Calculated properties

With r2SCAN+U, we obtain for cubic In₃VO₆ (space group Ia-3) a theoretical density of 6.56 g/cc and a ΔE vs. competing phases of 33 meV atom⁻¹.
With r²SCAN, we obtain for Ru5Si3 (space group Pbam) a smallest zone-centre mode Grüneisen parameter γi (ω > 50 cm⁻¹) of -0.62, a Grüneisen parameter γ of the highest Γ-point mode of 1.54, a pressure coefficient dν/dP of the highest optical mode at Γ of 2.48 cm⁻¹ per GPa, a frequency of the highest optical mode at q = 0 neglecting LO–TO splitting of 421 cm^-1, a pressure slope dν/dP of the highest-wavenumber Raman band of 1.96 cm⁻¹ per GPa and a bulk modulus B under hydrostatic conditions of 261 GPa.